Q: What does r²SCAN give for AgMoPt2 (P4/mmm)?
A: The reflectance (λ = 450 nm) is 62 %, the reflectance (λ = 550 nm) is 60 %, the reflectance (λ = 633 nm) is 60 % and the reflectance (λ = 650 nm) is 61 %.